Calculated properties

We ran DD-RSH-CAM on a substitutional Au impurity at the Ge site (Au_Ge) in quartz-type germanium dioxide and found that its ZPL energy for electron capture by the 0 charge state is 4.49 eV, its dFC (electron capture, initial charge state 0) is 1.06 eV, its mean energy of the phonons coupled to electron capture by a center of charge 0 is 69 meV, its lower bound on the Huang–Rhys factor S for electron capture in charge state 0 is 15.4, its classical electron capture barrier for charge state 0 is 2.79 eV and its peak emission energy Eem for electron capture at charge 0 (if radiative) is 3.44 eV.
When a substitutional Li impurity at the Al site (Li_Al) in Ga₃AlP₄ (P4̄3m) (ordered alloy) is calculated with hybrid DFT (HSE06) (remark: not converged with the cell's size; a charge may not be stable), the ZPL energy for electron capture by the -1 charge state is 1.68 eV, the dFC (electron capture, initial charge state -1) is 0.38 eV, the mean energy of the phonons coupled to electron capture by a center of charge -1 is 34 meV, the lower bound on the Huang–Rhys factor S for electron capture in charge state -1 is 11.1, the classical electron capture barrier for charge state -1 is 1.12 eV and the peak emission energy Eem for electron capture at charge -1 (if radiative) is 1.30 eV.
We ran hybrid DFT (HSE06) on a substitutional Nb impurity at the In site (Nb_In) in InAlP₂ (P4̄m2) and found that its ZPL energy for electron capture by the +1 charge state is 1.40 eV, its dFC (electron capture, initial charge state +1) is 0.16 eV, its mean energy of the phonons coupled to electron capture by a center of charge +1 is 39 meV, its lower bound on the Huang–Rhys factor S for electron capture in charge state +1 is 4.1, its classical electron capture barrier for charge state +1 is 2.40 eV and its peak emission energy Eem for electron capture at charge +1 (if radiative) is 1.24 eV.